## BeZnSeTe (space group #156)
PBEsol+U+SOC results
effective mass of electrons: 0.19 m0

## T2-Ta5B2Si
r²SCAN results
density: 14.17 g cm⁻³
average nearest-neighbour interatomic distance: 2.363 Å
lattice parameter a: 6.219 Å
unit-cell parameter c: 11.56 Å
average distance from the Ta site to its first coordination shell: 2.597 Å

## LiCuAl2 (space group Fm-3m), on the lattice of LiPdAl2
LDA results
DOS within ~0.2 eV of EF: 0.231 states/eV per atom
avg. Fermi velocity vF: 8.994 10⁵ m/s

## Ti3Ag (space group #221), +2% biaxial strain in the (001) plane
PET-OMat-S (machine-learned potential) results
energy relative to the unstrained structure: 3.760 meV atom⁻¹
average in-plane stress (tensile positive): 1.747 GPa